First-principles data

Formula; Space group; Method; Formation energy referenced to the P4mm phases of BaSrGa6Al2 and BaSrGa6In2 [meV atom⁻¹]
BaSrGa6AlIn; Imm2; PBEsol; 0.630